crystal & symmetry & case & functional & result \\
\hline
orthorhombic BaNb$_2$Co$_2$As$_4$ & Pmna & non-spin-polarized & r²SCAN & E$_f$ -0.6 eV atom⁻¹ \\
tetragonal Nb$_7$Ge & P4/nmm & - & r²SCAN & E$_f$ -0.1 eV atom⁻¹ \\
monoclinic Fe$_5$Co$_3$Ni$_2$ & P2/m & - & r²SCAN & shear modulus of elasticity 92 GPa; modulus of elasticity in tension 239 GPa \\
Cu8Te6F9 & P1 & no spin & r2SCAN+rVV10 & E$_f$ -1.1 eV atom⁻¹ \\